[PBEsol] C [Fd-3m], +1.6% biaxial strain in the (001) plane: energy difference ΔE with respect to the unstrained lattice = 9.997 meV per atom, average in-plane stress (tensile positive) = 17.69 GPa
[r²SCAN] MgAl2GeN4 [I-4] (remark: doubtful): hole effective mass (harmonic mean over directions) = 1.523 m₀
[r²SCAN] B1 ZrC: ρ(300 K) = 18.1 uOhm cm; vs experiment: resistivity = 70 μΩ cm (298 K)
[PBEsol] wurtzite ZnO [P6_3mc], -0.5% biaxial strain in the (0001) plane: a-axis length = 3.215 Å, lattice parameter c = 5.243 Å, ρ = 5.758 g/cm3, average nearest-neighbor distance ⟨dNN⟩ = 1.966 Å, shortest Zn nearest-neighbour distance = 1.966 Å, largest Zn–ligand distance in the first coordination shell = 1.973 Å; vs experiment: unstrained ZnO (wurtzite, P63mc): a = 3.25, c = 5.206 Å (powder, biosynthesised at pH 12, crystallite size about 15 nm, X-ray diffraction); unstrained ZnO (zincite, P63mc): density = 5.675 g/cm³ (298 K, theoretical, from X-ray diffraction)